| formula | case | method | remark | In 1s binding energy shift in the initial-state approximation, relative to the In mean in the pristine film [eV] | initial-state indium 1s core-electron binding energy minus that of the same atom without the defect [eV] |
|---|---|---|---|---|---|
| InGaZnO4 (amorphous, low density, 5.53 g/cm³) | In atom (neighbours O at 2.14, 2.14, 2.19, 2.31 and 2.38 Å; H at 1.81 Å; nearest metal Zn at 3.17 Å; 1.81 Å from the defect) at interstitial H (charge -1; as H on metal; nearest metals In at 1.8 Å, In at 2.0 Å, In at 3.3 Å, Zn at 3.4 Å and Ga at 3.4 Å) | r2SCAN meta-GGA | not checked against measurements; a learned potential made the glass; usually not the lowest form at this charge; without the cell's charged background, about 0.2 eV higher per unit of positive charge; with the core hole its sign may differ | 0.00 | -0.33 |